First-principles data

[PBEsol] hcp Cu, under 4.5 GPa pressure: density of states within about 0.2 eV of the Fermi level = 0.320 states/eV per atom, mean Fermi velocity = 9.624 10⁵ m/s
[PBEsol] TiHf in Pmm2: density of states within about 0.2 eV of the Fermi level = 0.896 states/eV per atom
[rSCAN] BaSrGa4 in Pmmm, on the lattice of BaCaGa4: density of states within about 0.2 eV of the Fermi level = 0.458 states/eV per atom
[BLYP] Ni₂AuGe in Fm3̄m: density of states within about 0.2 eV of the Fermi level = 0.816 states/eV per atom, mean Fermi velocity = 4.354 10⁵ m/s
[WC] CoCu₂Al in P2/m: density of states within about 0.2 eV of the Fermi level = 0.569 states/eV per atom, mean Fermi velocity = 3.788 10⁵ m/s
[AM05] Ni₄GeSi₃ in Pm, under biaxial strain of +3% in the (001) plane: density of states within about 0.2 eV of the Fermi level = 0.278 states/eV per atom
[WC] Ti₃AlSi in Pm3̄m: density of states within about 0.2 eV of the Fermi level = 0.823 states/eV per atom
[PBEsol] Co4Al3Si in R3, +1.6% biaxial strain in the (0001) plane: density of states within about 0.2 eV of the Fermi level = 0.852 states/eV per atom, spin polarisation near the Fermi level = 0.44 %, largest spin moment on one atom = 0.040 μB